Within r2SCAN+rVV10//rev-vdW-DF2, atomic Si adsorbed on Si-terminated NbSi2(10-12) precovered with 13.7 Si per nm² (lateral cell area: 1.53 nm²) (remark: the same calculation in rev-vdW-DF2 missed its lab check on clean surfaces; the surface itself rearranges; the layer has a lower arrangement that the search missed) is found to have a formation energy referenced to gas-phase SiH4 and H2 of -0.14 eV and a weakening of adsorption relative to the clean surface (positive if weaker) of 0.10 eV.
The band of the O-H stretch of weakly hydrogen-bonded OH bonded to Si (the higher in wavenumber of 2 such; 2 modes per cell) at the reacting site before the step O-H* + SiH2I2 → O-SiH2I* + HI on hydroxylated α-cristobalite SiO2(101) (single silanols, 4.9 OH/nm²) (A_cell = 1.6 nm²) was studied in r2SCAN+rVV10, where its avg. bond length (stretching bonds) equals 0.964 angstrom, its Cartesian spring constant between the bonded atoms along the internuclear axis equals 48.9 eV/Å² and its hydrogen-to-oxygen distance in the hydrogen bond equals 2.55 angstrom.
Dissolved Os in NbN (P-6m2) (rich limits set by the pure elements or spontaneous vacancies, ignoring other compounds) was studied in PBEsol on r2SCAN geometries (remark: the same calculation in r2SCAN missed its lab check), where its equilibrium activation energy for diffusion by the Nb vacancy mechanism, relative to its most stable site (Nb-rich limit) equals 6.02 eV and its equilibrium activation energy Q for diffusion via Nb vacancies in the N-rich limit, measured from its lowest-energy site equals 3.35 eV.
Ge at the Ir(111)/TiN(111) coincidence interface with Ti-terminated TiN (areal solute density 1/1.02 nm⁻², commensurate 16:13 surface cells, θ = 13.9°, ε(TiN) = 0.8%, 0.8%) was studied in r²SCAN (remark: this method missed its lab check; an idealized interface, with no sites tried inside the TiN; the conductor would break within itself first), where its Δ(2γ_int) per solute atom in the Rice-Wang model, solute on the Ir fracture surface (negative = embrittling) equals -1.60 eV and its change in the Griffith work of interfacial separation due to the solute (solute on the Ir fracture surface) equals -0.25 J/m2.
Within rev-vdW-DF2, the elementary step AlClI3* → AlI3* + Cl* on D0₂₃-type ZrAl3(110) with Al termination (remark: this method missed its lab check; an earlier saddle may be higher) is found to have an intrinsic activation energy of the surface step, from the adsorbed reactant of 0.63 eV.
the reaction MoH2Cp2* → MoHCp2* + H* on Si-terminated tetragonal MoSi2(112) precovered with 3.6 N(CH3)2 per nm² (lateral cell area: 1.65 nm²) was studied in harmonic transition-state theory on optB88-vdW//rev-vdW-DF2 (remark: the same calculation in rev-vdW-DF2 missed its lab check on clean surfaces' barriers; may be too fast, as any rise to the separated fragments isn't counted), where its log10 of the rate constant of the forward reaction in s⁻¹ at 200 °C equals 4.1, its log10 of the rate constant of the forward reaction in s⁻¹ at 300 °C equals 5.6 and its log10 of the rate constant of the forward reaction in s⁻¹ at 400 °C equals 6.7.
Within PBEsol on HSE06 geometries, a Ta-for-Al substitution (TaAl) in alpha-Al2O3 (R-3c, No. 167) (charge -3, spin 1/2, about C1 symmetry, nucleus: Al with 6 O at 1.86 to 2.07 Å, 3.59 Å from the atom with the most spin) (remark: this charge is never the stable one) is found to have a ²⁷Al CQ of 4.37 MHz and an atomic spin population (Voronoi partitioning) of 0.003 electrons.
Within HSE06-D3(BJ)//r2SCAN+rVV10, the reaction CH3* + H* → CH4(g) (recombinative desorption) at two bonded surface atoms (Ga-CH3 and Bi-H) on otherwise clean (110)-oriented GaAs surface (lateral cell area of 1.35 nm²) (remark: not checked against measurements) is found to have a net reaction energy to the desorbed, separated products of -0.74 eV, a surface reaction energy excluding product desorption of -0.96 eV and a desorption energy of the gaseous product of 0.22 eV.
Within r²SCAN, a Zn atom (bonded to 4 O; 2.34 Å from the defect) at interstitial H (charge -1; as a hydroxyl; nearest metals Zn at 2.3 Å, Zn at 2.5 Å, In at 2.8 Å, Zn at 3.3 Å and In at 3.3 Å) in amorphous ternary oxide containing indium and zinc in a mole ratio of 1 to 1 (remark: such values missed their lab check; a learned potential made the glass; it may ionize in a larger cell; metals trap two of the electrons, and in HSE06 such forms are almost never as stable as charge +1) is found to have a ⁶⁷Zn quadrupolar coupling constant C_Q of 31.2 MHz and a quadrupolar asymmetry parameter ηQ of 0.15.
Within LC-ωPBE-D3(BJ)/SMD//B3LYP-D4, the reaction of H3O⁺(aq) with the HfO2 model cluster HfF3-OHf(OH)3 that hydrolyzes the Hf–O bond (1 M etchant, +3 explicit H2O, hydrolytic cleavage) (remark: this method missed its lab check; includes the metal's uptake of water; the metal may hold too few waters; forms with a further bridge, which can be much lower, were left out) is found to have a free energy of the pre-reaction complex with respect to the isolated reactants at 25 °C of -148.1 kJ/mol, an activation free energy ΔG‡ for breaking the Hf-O bond at 25 °C (referenced to infinitely separated reactants) of -76.9 kJ/mol and a Gibbs free energy change from the separated reactants to the product complex at 25 °C of -105.0 kJ/mol.
Within DD-RSH-CAM, an I-for-Te substitution (ITe) in ordered Mg0.75Cd0.25Te (P-43m, No. 215) (atomically ordered alloy) (remark: a further charge may be stable; this method missed its lab check) is found to have a most positive stable charge state of 1 e and a lowest stable charge state of -1 e.
Within HSE, a Si vacancy near the interface of a HfO2/SiO2 stack on Si(110) (0.8 Å into the Si from interface 1, the upper (110) face of Si against SiO2, at a site bonded to 1 O + 3 Si) (remark: one site in one model; the carrier is trapped on other atoms nearby) is found to have a net spin moment, q = -1 of 1 Bohr magnetons, a shortest O-Si internuclear distance across the vacancy with the defect in charge state -1 of 1.68 angstrom and a largest local magnetic moment by Hirshfeld analysis, on Si, charge state -1 of 0.21 Bohr magnetons.
Within transition-state theory on r2SCAN+rVV10, Mn/Cu(110) (single adatom, 1.5% biaxial compression) (remark: not checked against measurements) is found to have a hop frequency per pathway in the easiest direction at 25 °C of 5.9e+09 s⁻¹, a hop frequency per pathway in the easiest direction at 100 °C of 1.9e+10 s⁻¹ and a hop frequency per pathway in the easiest direction at 250 °C of 7.2e+10 s⁻¹.
Within PBEsol on HSE06 geometries, a C self-interstitial adjacent to a Mg-for-Si substitution (C(i)–Mg(Si)) in 4H-SiC (4H polytype, charge -1, spin 1/2, on the quasi-cubic site of Si, about Cs symmetry, nucleus: Mg with 5 C at 2.05 to 2.22 Å, part of the defect, 2.22 Å from the atom with the most spin) is found to have a ²⁵Mg quadrupolar coupling constant CQ of 16.1 MHz and an atomic spin population (Voronoi partitioning) of 0.002 electrons.
Within PBEsol on HSE06 geometries, Mg on Ga's site next to Mn on Ga's site in wurtzite GaN (P63mc) (charge -1, spin 2, about Cs symmetry, nucleus: Mn with 4 N at 1.89 to 2.02 Å, part of the defect and with the most spin) (remark: not checked against measurements) is found to have a CQ(⁵⁵Mn) of 35.4 MHz.
An O atom (bonded to 2 In and 1 Zn; 3.42 Å from the defect) at an O vacancy (charge 0; the missing O was bonded to 3 In and 1 Zn; nearest metals In at 2.1 Å, In at 2.1 Å, Zn at 2.6 Å, In at 2.9 Å and Zn at 3.7 Å) in In-Ga-Zn oxide (amorphous, 10:1:1 metal atomic ratio) was studied in HSE06 on r2SCAN geometries (remark: such values missed their lab check; a learned potential made the glass), where its ¹⁷O quadrupolar coupling constant C_Q equals 4.68 MHz.
Sn on Hf's site next to interstitial Li in monoclinic HfO2 (P21/c) (charge 0, spin 1/2, about C1 symmetry, nucleus: O with 2 Hf at 2.03 to 2.12 Å, 1 Sn at 2.18 Å and 1 Li at 2.21 Å, 2.18 Å from the atom with the most spin) was studied in HSE (remark: this charge is never the stable one), where its Fermi contact hyperfine coupling a_iso of ¹⁷O equals -91.0 MHz, its anisotropic part b of the ¹⁷O hyperfine interaction (A∥ = a_iso + 2b) equals -11.6 MHz, its ¹⁷O nuclear quadrupole coupling e²Qq/h equals -2.42 MHz, its electric field gradient asymmetry parameter equals 0.39, its atomic spin population (Voronoi partitioning) equals 0.079 electrons and its s contribution to the site's PAW-sphere spin magnetisation equals 0.010 electrons.
the Ti(CH3)Cl3* + H* → Ti(CH3)Cl2* + HCl* step on the (0001) surface of Ti5Si3 with mixed Si/Ti termination was studied in harmonic transition-state theory on RPBE//rev-vdW-DF2 (remark: the program warned about an electronic state; probably too high; no saddle, and the path may rise further), where its log10 of the forward rate coefficient in s⁻¹ per surface site at 200 °C, for unit coverages of the reactants equals -23.9, its log10 of the forward rate coefficient in s⁻¹ per surface site at 300 °C, for unit coverages of the reactants equals -17.4, its log10 of the forward rate coefficient in s⁻¹ per surface site at 400 °C, for unit coverages of the reactants equals -12.8 and its log10 of the backward rate constant in site⁻¹ s⁻¹ at 300 °C and unit coverages equals -4.4.
Within harmonic transition-state theory on RPBE//rev-vdW-DF2, the reaction Ir(acac)(CO)2* → Ir(acac)(CO)* + CO* on Ir(100) (acac: acetylacetonate) (remark: the barrier may be too low, as DFT didn't follow the whole path; it probably has a faster way to split) is found to have a log10 of the rate constant of the forward reaction in s⁻¹ at 200 °C of 13.0, a log10 of the rate constant of the forward reaction in s⁻¹ at 300 °C of 13.1, a log10 of the rate constant of the forward reaction in s⁻¹ at 400 °C of 13.1, a log10 of the backward rate constant in site⁻¹ s⁻¹ at 300 °C and unit coverages of 6.6 and a log10 of the reactive uptake coefficient per gas-surface collision at T = 300 °C of 0.0.
A Ga atom (bonded to 4 O; 3.27 Å from the defect) at interstitial H (charge +1; as a hydroxyl; nearest metals Zn at 2.3 Å, Ga at 2.4 Å, Zn at 2.5 Å, Ga at 2.6 Å and Zn at 3.1 Å) in In-Ga-Zn oxide (amorphous, 1:1:4 metal atomic ratio) was studied in LAK on r2SCAN geometries (remark: such values missed their lab check; a learned potential made the glass; includes a lasting rearrangement of the glass), where its NQCC C_Q for Ga-71 equals -29.0 MHz.
Within harmonic transition-state theory on optB88-vdW//rev-vdW-DF2, Rh(Me-amd)(CO)2(ads) → Rh(CH3NC(CH3)NCH2)(CO)2(ads) + H(ads) on the Rh(111) surface precovered with 6.4 CH3 per nm² (1.57 nm² cell, Me-amd: N,N'-dimethylacetamidinate) (remark: the same calculation in rev-vdW-DF2 missed its lab check on clean surfaces' barriers; any barrier to entering the layer is left out; may be too fast, as any rise to the separated fragments isn't counted) is found to have a log10 of the unblocked reaction probability per gas-surface encounter at 300 °C (no blocking by the layer) of 0.0.
Within binary-encounter-Bethe (BEB) theory on G0W0 levels//ωB97X-D3(BJ), gaseous BMe (name: methylboron) (remark: not checked against measurements) is found to have a total electron-impact ionization cross section Q_ion(70 eV) of 5.44 Å², a total electron-impact ionization cross section Q_ion(100 eV) of 5.16 Å², a total electron-impact ionization cross section Q_ion(200 eV) of 3.94 Å², a total electron-impact ionization cross section Q_ion(500 eV) of 2.25 Å² and a total electron-impact ionization cross section Q_ion(1000 eV) of 1.35 Å².
the Si2H6* + Cl* → SiH3SiH2* + HCl* reaction on Ni/Si-terminated NiSi(111) predosed to 6.9 Cl per nm² (lateral cell area: 1.16 nm²) was studied in RPBE//rev-vdW-DF2 (remark: not checked against measurements; the layer rearranges into a higher form than its reference, and a lower one may exist), where its energy of reaction with all species adsorbed separately equals 0.07 eV.
the cyclo[C(CH3)CH2CH2CH2CH]* → cyclo[C(CH3)CH2CH2CHCH]* + H* step on ZrSi2(021) (Si termination, axes c < a < b) was studied in rev-vdW-DF2, where its transition-state C–H bond length for the bond being broken equals 1.54 angstrom, its transition-state imaginary-mode wavenumber with immobile slab atoms, sign dropped equals 735 cm^-1, its Bader charge on the adsorbate in the transition state (net) equals -1.03 e and its zero-point energy correction to the forward activation energy equals -0.16 eV.